Within r2SCAN molecular dynamics, one impact of a neutral 50 eV Ar atom on α-quartz SiO2(0001) with 9.7 geminal silanols per nm² after 9.7 OH per nm² were exchanged for F (0° incidence, line of flight 1.19 Å from F located 1.3 Å above the top and 1.39 Å from Si located at the top, surface temperature 0 K, depths relative to the host's highest atom, below positive) (remark: one trajectory, not a mean) is found to have an E_k(projectile) at t = 378.8 fs of 2.37 eV. Within r2SCAN molecular dynamics, one impact of a neutral 15 eV Ar atom on molybdenum (110) with 0.5 monolayer of adsorbed oxygen in threefold hollow sites, forming a (2×1) superstructure (θ_i = 0°, aimed at a spot 0.1 Å from the highest-lying Mo atom, trajectory line 1.77 Å from O lying 1.1 Å above the top and 1.78 Å from O lying 1.1 Å above the top, T = 0 K, depth counted down from the host's highest atom, negative above it) (remark: one trajectory, not a mean) is found to have an E_k(projectile) at t = 1.3 fs of 15.03 eV, an E_k(projectile) at t = 8.9 fs of 14.94 eV, an E_k(projectile) at t = 16.6 fs of 14.36 eV, an E_k(projectile) at t = 24.7 fs of 11.84 eV, an E_k(projectile) at t = 36.3 fs of 1.72 eV and an E_k(projectile) at t = 51.4 fs of 4.77 eV.